With r²SCAN+rVV10, we obtain for orthorhombic Pb5Ti2O9 (space group Imm2) a shear modulus of 15 GPa and a Young's modulus of 41 GPa.
With r2SCAN, we obtain for tetragonal Hf4CoNi (space group I422) (no spin) a shear modulus of 20 GPa and a Young's modulus of 58 GPa.
Calculations on RuIn3 (space group P42/mnm) with r2SCAN yield a shear modulus of 54 GPa and a Young's modulus of 135 GPa.
With r2SCAN, we obtain for orthorhombic WMnP (space group Pnma) a shear modulus of 110.2 GPa and a Young's modulus of 284 GPa.